{"compound": "the reaction MoO2I2* + B* → MoO2I* + BI* on Mo(321) precovered with 16.2 B per nm²", "system": "1.11 nm² cell", "method": "optB88-vdW//rev-vdW-DF2", "remark": "the same calculation in rev-vdW-DF2 missed its lab check on clean surfaces' barriers; it may split as it lands; the search may have missed a lower arrangement of the layer", "transition-state energy relative to the separately adsorbed reactants [eV]": 0.62}
{"compound": "migration of Ge along a Σ3 [1-10](111) symmetric tilt grain boundary in fcc-Cu", "method": "r2SCAN", "remark": "this method missed its lab check", "segregation energy from the energetically most favorable site in bulk copper (negative if exothermic) [eV]": -0.01}
{"compound": "monoclinic HfO2", "space_group": "P21/c", "system": "Ba on Hf's site next to a vacancy of O, on the O site with 3 Hf neighbours at a mean 2.08 Å, net spin 0 μB at charge -2 and 1 μB at charge -3", "method": "r2SCAN", "remark": "a lower electronic state was found; one charge would lose its carrier to a band; from an extrapolated curve; such barriers missed their lab check, and real ones can be far lower", "Marcus-theory energy barrier to electron capture, initial charge -2 [eV]": 0.27}
{"compound": "an NbOI2-type monolayer of TaOBrI (Br and I on alternate bridges, with the metals paired across Br)", "system": "relaxed from a polar start", "method": "r²SCAN+rVV10", "remark": "not checked against measurements; it has no polar well", "lattice constant along the metal–oxygen chains [Å]": 3.853, "lattice constant along the halide-bridged axis [Å]": 7.247, "vertical distance between the topmost and bottommost atoms [Å]": 4.24, "metal dimerization, long minus short metal-metal distance across the halogen bridges [Å]": 1.318}
{"compound": "RuSi", "space_group": "Pm-3m", "system": "Sb migration by the vacancy mechanism, starting from Sb on Ru's site and a vacancy of Ru, whose lowest pair has Sb moved to Si's site", "method": "PBEsol on r²SCAN geometries", "remark": "not checked against measurements; an upper bound; activation energies built on it missed their lab check", "activation energy for migration in three dimensions [eV]": 3.31, "highest transition-state energy among the impurity hops, referenced to the ground-state impurity–vacancy complex [eV]": 1.06}
{"compound": "hydrogen-terminated silicon (110) with one Si-H bond per top-layer atom", "system": "etch step (*Si)Si(OH)3 + HF(g) → *SiH + SiF(OH)3(g) (HF breaking the last Si-Si back bond; once the site has reacted with 2 H2O), lateral cell size: 1.25 nm²", "method": "HSE06-D3(BJ)//r²SCAN+rVV10 with a CCSD(T) cluster correction", "remark": "not checked against measurements", "binding energy of the reactant to the surface (negative if bound) [eV]": -0.42}
{"compound": "O transport along the coincidence interface of Cu(111) with TaN(0001) of WC type, N-terminated", "system": "near-coincidence 4:3 cell, rotated through 30°, TaN layer under -0.6% and -0.6% in-plane strain", "method": "PBEsol", "remark": "the same calculation in r2SCAN missed its lab check; an idealized interface", "interstitial O migration energy along [-101] [eV]": 0.63, "interstitial O migration energy along [1-21] [eV]": 0.63}
{"compound": "alpha-Al2O3", "space_group": "R-3c", "system": "interstitial Al, net spin 0 μB at charge -1 and 1 μB at charge -2, in a metastable form at charge -1", "method": "HSE06 + one-dimensional multiphonon theory", "remark": "a lower electronic state was found; from an extrapolated curve; other routes probably dominate; such values missed their lab check badly, and real capture can be far faster", "direct multiphonon electron capture cross-section at 300 K, charge state -1 [cm²]": 3.2e-24, "direct multiphonon electron capture cross-section at 450 K, charge state -1 [cm²]": 9.3e-23, "nonradiative electron capture coefficient at 300 K, direct multiphonon emission, for a center initially in charge state -1 [cm³/s]": 6.1e-17, "local Arrhenius activation energy of the electron-capture cross-section σn at about 300 K, trap charge -1 before capture [eV]": 0.23}
{"compound": "O interstitial near the SiO2/4H-SiC(11-20) interface", "system": "1.1 Å into the 4H-SiC from interface 2, bonded to 2 Si at charge 0, bonded to 2 Si at charge -2, Fermi level at the VBM of 4H-SiC, against O2 molecules", "method": "HSE06", "remark": "one site in one model; the defect moves or rebonds away from this site; not checked against measurements", "defect formation energy E_f for q = 0 [eV]": 0.57}
{"compound": "dissociation of adsorbed Ru(dmpd)2 into adsorbed Ru(CH3C(CH)CHC(CH2)CH3)(dmpd) and adsorbed H on Ru(0001) carrying 7.5 preadsorbed NH per nm²", "system": "1.59 nm² cell, dmpd: 2,4-dimethylpentadienyl", "method": "RPBE//rev-vdW-DF2", "remark": "the layer has a lower arrangement that the search missed; the reactant is unbound in this method, so this means little", "energy barrier for the surface reaction from the adsorbed initial state [eV]": 1.92}
{"compound": "unmodified RuAl (110) surface", "system": "ordered monolayer of the phosphonic acid C11H25O3P (R-PO(OH)2 → RPO3H* + ½ H2, R = undecyl)", "method": "BEEF-vdW on rev-vdW-DF2 geometries", "remark": "not checked against measurements; r2SCAN+rVV10's magnetism here may be an artefact; a small difference, which magnifies errors", "reaction energy per additional molecule as coverage goes from 3.19 to 3.99 nm⁻² (negative if favourable) [eV]": -1.4}
{"compound": "diamond-cubic Ge", "space_group": "Fd-3m", "system": "Si on Ge's site next to Si on Ge's site, at the measured lattice, charge 0, atom: Ge with 1 Si at 2.41 Å and 3 Ge at 2.45 to 2.46 Å, 2.4 Å from the defect", "method": "HSE06 ΔSCF on r²SCAN geometries", "remark": "such values missed their lab check; one k-point can split like atoms by about 0.3 eV", "Ge 2p binding energy shift with respect to the pristine bulk [eV]": 0.01}
{"compound": "hydrolysis of the Ge–O bond of Ge(OH)3-OSiH3 (a cluster model of SiGe oxide) in aqueous solution", "system": "no further explicit waters, etchant at 1 mol/L, an alternative to the lowest path found, associative path", "method": "ωB97M-V/SMD//B3LYP-D4", "remark": "this method missed its lab check", "ΔG‡ at 25 °C (maximum rise in G from the reactants or any prior minimum) [kJ mol⁻¹]": 106.7}
{"compound": "antipolar o-ZrO2 (Pbca) with uncompensated V_O on 1.56% of O sites", "system": "Zr32O63 cell, energetically most favorable orientation of this phase when held to the polar phase's (001) plane at 0% equibiaxial strain", "method": "r²SCAN+rVV10", "average Bader charge of Zr [e]": 2.65, "average Bader charge of O [e]": -1.35}
{"compound": "amorphous Ga2O3", "system": "Ga atom (bonded to 5 O; 3.79 Å from the defect) at interstitial H (charge +1; as a hydroxyl; nearest metals Ga at 2.3 Å, Ga at 2.3 Å, Ga at 2.5 Å, Ga at 2.5 Å and Ga at 3.1 Å)", "method": "r2SCAN", "remark": "not checked against measurements; a learned potential made the glass; without the cell's charged background, about 0.2 eV higher per unit of positive charge; with the core hole its sign may differ", "initial-state gallium 1s core-electron binding energy minus its mean value in the film without defects [eV]": -0.50, "Ga 1s binding energy shift in the initial-state approximation, relative to the same atom without the defect [eV]": 0.08}
{"compound": "wurtzite AlN", "system": "Tc incorporated on the Al sublattice (Tc_Al), total magnetic moment 5 μB for q = -1 and 4 μB for q = -2", "method": "HSE06 + one-dimensional multiphonon theory", "remark": "such values missed their lab check badly, and real capture can be far faster", "direct multiphonon electron capture cross-section at 300 K, charge state -1 [cm²]": 2.8e-17, "direct multiphonon electron capture cross-section at 150 K, charge state -1 [cm²]": 7.3e-18, "direct multiphonon electron capture cross-section at 450 K, charge state -1 [cm²]": 4.9e-17, "nonradiative electron capture coefficient at 300 K, direct multiphonon emission, for a center initially in charge state -1 [cm³/s]": 5.9e-10, "local Arrhenius activation energy of the electron-capture cross-section σn at about 300 K, trap charge -1 before capture [eV]": 0.04}
{"compound": "(0001)-oriented wurtzite ZnO between short-circuited zirconium-terminated ZrN(111) electrodes", "system": "8 cation planes thick, rock-salt ZrN strained to fit the film, single domain, at the interface that the polarization points toward", "method": "r²SCAN+rVV10", "remark": "not checked against measurements; an interface reacted; the film reconstructed here", "interfacial separation (outermost film cations to first electrode plane) [Å]": 3.17, "rumpling of the electrode's first atomic plane [Å]": 0.00, "Q_Bader/A of the electrode's nearer half [e/nm²]": 12.18, "mean O Bader charge (outermost O sites of the film) [e]": -1.39, "largest outward offset of the film's O from its terminal cation layer [Å]": 2.01}
{"compound": "W diffusion in the Ir bulk", "method": "r2SCAN", "remark": "this method missed its lab check", "activation energy for diffusion (including any defect formation energy) [eV]": 4.87}
{"compound": "thermal ALD of CuAl2 on Al/Cu-terminated θ-CuAl2(101) from Cu(hfac)2, then AlH3(N(CH3)3)", "system": "doses: 10 Pa for 2 s then 100 Pa for 10 s, with 5 s purges, hfac: hexafluoroacetylacetonate", "method": "a mean-field microkinetic model on r²SCAN+rVV10//rev-vdW-DF2 (worse than guessing on published processes)", "remark": "this model missed its lab check; the precursor already loosens a ligand as it lands; the model has no sink for the precursor's carbon, so any that stays limits growth; saturation is unsure, as dense layers rebuild the surface; the cycles deposit an excess of the co-reactant's metal, with solid AlF3 favoured; the co-reactant alone keeps depositing its own metal", "net number of Al atoms deposited per unit area per cycle at 100 °C [atoms/nm²]": 4100, "net number of Cu atoms deposited per unit area per cycle at 100 °C [atoms/nm²]": 0.00}
{"compound": "gaseous GeMe3(SMe)", "system": "name: (methanethiolato)trimethylgermane", "method": "CCSD(T)//ωB97X-D3(BJ)", "remark": "not checked against measurements", "VIE [eV]": 8.52, "IP_ad [eV]": 8.26}
{"compound": "the gas-phase ligand exchange Hf(CH3)3I + Al(CH3)3 → Hf(CH3)4 + Al(CH3)2I", "method": "collision-limit rate theory on ωB97M-V//ωB97X-D3(BJ)", "remark": "not checked against measurements; no saddle was found, and the real rate may be far lower", "upper limit to log10 of the reaction efficiency k/k_coll at 100 °C (high-pressure limit)": -5.3, "upper limit to log10 of the reaction efficiency k/k_coll at 200 °C (high-pressure limit)": -4.1, "upper limit to log10 of the reaction efficiency k/k_coll at 300 °C (high-pressure limit)": -3.4, "upper limit to log10 of the reaction efficiency k/k_coll at 400 °C (high-pressure limit)": -2.8}
{"compound": "(100) crystal plane of beta-phase ZrF4, as a surface", "system": "ligand transfer F* + In(CH3)3 → CH3* + InF(CH3)2, which hands CH3 to a top Zr atom (originally bonded to 6 F), in-plane supercell area: 1.54 nm2", "method": "ωB97M-V//r²SCAN+rVV10", "remark": "r2SCAN+rVV10 missed its lab check on barriers; a lower path may exist", "ΔE‡ relative to the adsorbed state [eV]": 0.17, "energy of the transition state relative to the isolated reactants [eV]": -0.88, "Ea,rev (from the adsorbed products) [eV]": 0.11}
{"compound": "tetragonal IrO2", "space_group": "P42/mnm", "system": "vanadium incorporated on the Ir sublattice", "method": "PBEsol on r²SCAN geometries", "remark": "not checked against measurements", "V impurity formation energy, referenced to bulk V and bulk Ir [eV]": -4.49}
{"compound": "amorphous Si3N4 with 4.3 F and 4.3 NH per nm²", "system": "C atom (in CO; bonded to O, and to N and Si of the surface) of reacted CO (inserted into a surface Si-N bond), coverage 0.86 per nm²", "method": "r²SCAN+rVV10", "remark": "one small patch, and a learned potential made the glass; the surface is metastable, as it has a lower form; other products may be lower", "C–O bond length [Å]": 1.22, "interatomic distance of the C-N bond (adsorbate to substrate) [Å]": 1.38, "interatomic distance of the C-Si bond (adsorbate to substrate) [Å]": 1.90, "height z (z = 0 at the top heavy atom of the adsorbate-free surface) [Å]": -0.3}
{"compound": "gas-phase reaction AlMe2(tBu) → AlHMe2 + Me2C=CH2", "method": "transition-state theory on ωB97M-V//PBE0-D3(BJ)", "remark": "not checked against measurements", "log10(k∞/s⁻¹) at 200 °C": -2.2, "log10(k∞/s⁻¹) at 300 °C": 0.4, "log10(k∞/s⁻¹) at 400 °C": 2.3}
{"compound": "wurtzite GaN", "space_group": "P63mc", "system": "Mn–O defect pair (Mn_Ga–O_N), charge +1, spin 2, about Cs symmetry, nucleus: Mn with 3 N at 1.93 to 1.94 Å and 1 O at 2.15 Å, part of the defect and with the most spin", "method": "DD-PBE0 on HSE06 geometries", "remark": "not checked against measurements", "manganese-55 quadrupolar coupling constant [MHz]": 66.6}
{"compound": "monoclinic ZrO2", "space_group": "P21/c", "system": "Nb–H defect pair (Nb_Zr–H_i), charge +1, spin 1/2, about C1 symmetry, nucleus: Zr with 7 O at 2.05 to 2.26 Å, 3.41 Å from the atom with the most spin", "method": "r²SCAN on HSE06 geometries", "remark": "hardly checked against measurements for such a metal; the isotropic part is numerically unsure by about 3 MHz; the isotropic part lacks core polarization; in a test radical the isotropic part was over 25% off the all-electron value", "isotropic hyperfine parameter a for zirconium-91 [MHz]": -9.43}
{"compound": "orthorhombic NiSi", "space_group": "Pnma", "system": "N_Ni–N_Ni pair (both N atoms off-center), MnP type structure, 96-site supercell, 5.44 Å apart, on lattice sites 4.08 Å apart, sharing no host neighbours, each N beside 3 Si and 1 Ni", "method": "RPBE on rescaled r²SCAN geometries", "remark": "not checked against measurements; may include binding to the vacancy beside N; the interaction reaches far, so further shells and periodic images may matter", "binding energy Eb (positive values indicate an attractive interaction) [eV]": 0.113}
{"compound": "hexagonal MoS2", "space_group": "P63/mmc", "system": "2H polytype, [0001] uniaxial tension, all other stress components zero", "method": "r²SCAN+rVV10", "gap between the layers (at 10% tensile strain) [Å]": 3.714, "gap between the layers (at 11.3% tensile strain) [Å]": 3.795, "gap between the layers (at 11.9% tensile strain) [Å]": 3.832, "gap between the layers (at 12.5% tensile strain) [Å]": 3.869, "gap between the layers (at 13.1% tensile strain) [Å]": 3.908, "gap between the layers (at 13.8% tensile strain) [Å]": 3.947}
{"compound": "hybrid organosilica glass (SiCOH) with CH2 substituted for one in four bridging oxygens (simulation cell Si32C16O48H32)", "system": "reaction Si-C + HBr → Si-Br + H-C of one molecule with one Si-C bond, one typical bond, r = 1.85 Å, θ(Si–C–X) = 110°/110°/111°, nearest neighbors of attacked Si: 2 O and 2 C, of leaving C: 2 H and 2 Si", "method": "PBE0-D3(BJ) on r²SCAN+rVV10 geometries", "remark": "the same calculation in r2SCAN+rVV10 missed its lab check on reaction energies; the glass is a bond-switching model", "ΔEr with respect to the isolated gas molecule and the empty glass host (exothermic if < 0) [eV]": -0.02}
{"compound": "hydroxylated hexagonal La2O3(0001), with 10.0 OH per nm²", "system": "surface O atom (bonded to 3 La, and to Al of the adsorbate; 0.3 Å below the adsorbate-free surface's top heavy atom; one of 2 alike) beside the adsorbed product of the step O-H* + O-AlEt2* → (O)2AlEt* + C2H6 (earlier: AlEt3 monomer binds at O-H and loses Et as C2H6), coverage 0.83 per nm²", "method": "HSE06 ΔSCF on r²SCAN+rVV10 geometries", "remark": "its lab check passed, but had no case like this; one of several forms of this termination; the surface is metastable, as it has a lower form; the substrate's O line converged slowly; the product may have lower forms; a little less sure, as it converged slowly", "O 1s binding energy shift relative to the substrate peak [eV]": 0.47}
{"compound": "Hf0.5Zr0.5O2 in the centrosymmetric orthorhombic Pbcn structure with scandium substituting for 6.25% of the cations and chlorine for 3.12% of the anions", "system": "fully relaxed, single Hf15Zr15Sc2O62Cl2 SQS", "method": "HSE06 on r²SCAN+rVV10 geometries", "remark": "not checked against measurements", "HOMO offset relative to the polar orthorhombic Pca2_1 phase, with levels aligned at the anions [eV]": -0.32, "ΔE_CBM vs polar Pca21 phase (anion alignment) [eV]": 0.22}